Calculated properties

Within a mean-field microkinetic model on rev-vdW-DF2 (worse than guessing on published processes), thermal PtSi ALD on PtSi(011) (Si termination, b < a < c) with PtCl₂(CO)₂ precursor followed by Si₂H₆ co-reactant (doses: 10 Pa for 2 s then 100 Pa for 10 s, with 5 s purges) (remark: this model missed its lab check; growth from the precursor alone may be false; the model has no sink for the precursor's carbon, so any that stays limits growth; some by-products' volatility is assumed; saturation is unsure, as dense layers rebuild the surface; no growth of PtSi, with solid SiC favoured; that may be false, as this functional puts deposition too far uphill) is found to have a net per-cycle Pt growth at 200 °C of 0.062 atoms/nm² and a net per-cycle Si growth at 200 °C of 0.062 atoms/nm².